First-principles data

Al3As2P (space group Cmc21, No. 36) by RPBE → formation energy per atom -0.6 eV per atom
Ga2Al3P2As3 (space group Cm, No. 8), (010)-oriented surface, 5.9 Å film by HSE06@PBE → conduction band minimum below the vacuum level 4.8 eV
PdNiSi2 (space group Pmn21, No. 31), (100)-oriented surface, 6.8 Å film by GGA-PBEsol → specific surface energy 1.8 J/m2
CaEu (space group P-6m2, No. 187), (11-20)-oriented surface, 9.7 Å film by GGA-PBE → theoretical VBM–CBM gap 0.0 eV